r2SCAN+rVV10 predicts that an orthorhombic (Pca2_1) Hf0.5Zr0.5O2(001) ferroelectric capacitor with Ti-terminated TiN(111) electrodes at zero bias (8 cation planes thick, ordered alloy, rock-salt TiN strained to fit the film, abrupt single-domain model, polarization counted from cubic fluorite, with Mo in place of the metal of the electrode's first plane at its top interface, polarized toward the top interface) (remark: not checked against measurements) has a through-thickness electric field in the film (positive along P, negative against it) of 5.5 MV/cm.